Compound & Space group & Case & Theory & Result \\
\hline
YSc$_5$N$_6$ & No. 12 & - & PBE & a-axis length 10.76 Å; unit cell dimension b 3.243 Å; lattice parameter c 9.185 Å; mass density 4.555 g/cc; mean nearest-neighbor separation 2.245 Å; lattice parameter β (conventional cell) 115.2 ° \\
tetragonal tungsten disilicide & No. 139 & vanadium substitutional on W, dopant: V, 20% & PBE & a-axis length 3.216 Å; lattice parameter c 7.867 Å; average nearest-neighbor distance at the 10-coordinate dopant site 2.590 Å; relative variation of the volume per atom -1.099 % \\
ZrTa5C6 & P-3m1 & - & r2SCAN & a-axis length 3.185 Å; lattice parameter c 15.61 Å \\
Mg$_2$Zn$_2$SSe$_3$ & No. 156 & N$_{\mathrm{S}}$, 1 out of 4 & r2SCAN & a-axis length 4.000 Å; lattice parameter c 13.20 Å; average nearest-neighbor distance at the 4-coordinate dopant site 2.021 Å; relative variation of the volume per atom -3.099 % \\